Calculated properties

HSE06 hybrid DFT run on SrCuMg(PO4)2 (space group P-1, No. 2) finished: theoretical band gap = 4.33 eV
HSE06 hybrid DFT run on ZnAlAsSe (space group R3m, No. 160) finished: theoretical band gap = 2.42 eV
HSE06 hybrid DFT run on Ca2InMoO6 (space group P21/c, No. 14) finished: theoretical band gap = 1.92 eV
r2SCAN+rVV10 run on C12H9BrO (space group Cc, No. 9) finished: theoretical band gap = 3.57 eV
HSE06 hybrid DFT run on La3AlCrSe7 (space group P1, No. 1) finished: theoretical band gap = 1.76 eV
r2SCAN meta-GGA run on Ti2RuAl3 (space group P63/mmc, No. 194) finished: theoretical band gap = 0.00 eV
HSE06 hybrid DFT run on Ba2GaSnP (space group P21/m, No. 11) finished: theoretical band gap = 0.24 eV
HSE06 hybrid DFT run on Li2NiW2O8 (space group P-1, No. 2) finished: theoretical band gap = 4.65 eV